Simulation summary

At the PBEsol level, Ca2PbS3 (space group P-3m1) shows a ΔH_f of -1.64 eV per atom. At the MACE-MPA-0 (machine-learned potential) level, Ba2BO3Br (space group P-3m1) shows a ΔH_f of -2.85 eV per atom. According to PET-OMat-S (machine-learned potential), CaPtSn2Si (space group I4mm) has a ΔH_f of -0.53 eV per atom. At the r2SCAN level, Mn2Co4In5Ga (space group I4/mmm) (remark: doubtful) shows a ΔH_f of 0.10 eV per atom. According to PET-OMat-S (machine-learned potential), Co2SnGe2 (space group P-3m1) has a ΔH_f of -0.05 eV per atom. According to r2SCAN+rVV10, Co3Ga2B2 (space group Cmmm) (remark: doubtful: it includes the strain energy of another functional's geometry) has a ΔH_f of -0.13 eV per atom. According to SevenNet-l3i5 (machine-learned potential), PbTaNbO6 (space group Cm) has a ΔH_f of -2.40 eV per atom. At the LDA level, SnMgSe2 (space group P63mc) shows a ΔH_f of -0.71 eV per atom. At the r2SCAN level, ordered Cd0.8Hg0.2S (space group I-4) shows a ΔH_f of -0.70 eV per atom. According to MACE-MPA-0 (machine-learned potential), TaVW2 (space group Imm2) has a ΔH_f of -0.07 eV per atom. At the HSE06 level, TaRuPt4 (space group F-43m) shows a ΔH_f of -0.14 eV per atom. According to r2SCAN+D4, B7NAs6 (space group R3) (remark: doubtful: it includes the strain energy of another functional's geometry) has a ΔH_f of -0.09 eV per atom. According to SCAN, KAlSe2 (space group R-3m) has a ΔH_f of -1.17 eV per atom. At the r2SCAN+D3(BJ) level, LaHI2 (space group P6_3/mmc) shows a ΔH_f of -1.71 eV per atom. According to optB88-vdW, Zn5S2Te3 (space group Imm2) (remark: doubtful: it includes the strain energy of another functional's geometry) has a ΔH_f of -0.62 eV per atom. At the optB86b-vdW level, ordered Ge0.5Si0.5HfSb (space group P-4m2) shows a ΔH_f of -0.51 eV per atom.